Computed values

When the etch step (*Si)SiCl3 + *Si-Cl → *Si-*Si + SiCl4(g), where the two that stay were already bonded before the step (SiCl4 leaving, with a neighbour's Cl; once the site has reacted with 2 HCl) on Si(111) with every top Si atom bearing a single Cl (periodic surface cell, 1.15 nm² in area) is calculated with transition-state theory on r2SCAN+rVV10 (remark: this method missed its lab check on barriers; includes the strain of a crowded layer), the log10 of the rate constant of crossing the barrier in s⁻¹ (25 °C) is 6.7, the log10 of the rate constant of crossing the barrier in s⁻¹ (250 °C) is 9.7 and the log10 of the rate constant of crossing the barrier in s⁻¹ (600 °C) is 11.4.